Q: What does r²SCAN give for thortveitite-type Mn2P2O7 ((100) in-plane biaxial strain of +1%, no out-of-plane cell relaxation)?
A: The magnetic moment per atom is 0.9 μB/atom.

Q: What does r2SCAN+rVV10 give for rhombohedral Y2ScAlN4 (space group R3m, #160)?
A: The calculated lowest direct band-gap energy E_dir is 1.544 eV.

Task: estimate the PBEsol result for trigonal Ba3Si6N2O12 (space group P-3, #147) (uniaxial strain ε = -2% along [1-100]) (remark: doubtful).
Answer: directionally averaged hole effective mass (harmonic mean) 1.845 mₑ

Q: What does WC give for WMoO6 (space group Cmm2) (remark: doubtful)?
A: The average electron effective mass is 0.41 mₑ.

Task: estimate the PBEsol result for tetragonal SrAl2TiO6 (space group P4/mmm, #123) (remark: doubtful).
Answer: directionally averaged hole effective mass (harmonic mean) 0.636 mₑ

Q: What does PBEsol give for monoclinic ScCu2AlO4 (space group C2/m, #12) ((001) in-plane biaxial strain of +1.5%, no out-of-plane cell relaxation)?
A: The ⟨σ_∥⟩ (tension positive) is 6.114 GPa.

Q: What does r²SCAN give for delafossite CuTaN2 (space group R-3m) (-1% uniaxial strain along [1-100])?
A: The average lateral strain is 0.198 %.

Task: estimate the GW (G0W0 from PBE) result for tetragonal CaTiO3 (space group P4mm, #99).
Answer: calculated lowest direct band-gap energy E_dir 4.694 eV
Experimentally, CaTiO3 (orthorhombic perovskite, Pnma) has a smallest direct gap of 3.5 eV (Gamma-Gamma, approximate).

Task: estimate the PBE result for rhombohedral In3AlO6 (space group R3, #146) (+1.6% biaxial strain parallel to (0001)).
Answer: out-of-plane strain ε_⊥ for the (0001) orientation -1.321 %

Task: estimate the GFN1-xTB (tight binding) result for monoclinic Ga5AlP4As2 (space group Cm, #8).
Answer: compression modulus 66 GPa

Task: estimate the PBE result for cubic HgBi3 (space group Pm-3m, #221) (remark: doubtful).
Answer: mean Fermi speed 5.924 10⁵ m/s

Q: What does PET-OMat-S (machine-learned potential) give for orthorhombic CoCu (space group Cmmm, #65)?
A: The cell volume per atom is 11 Å3/atom.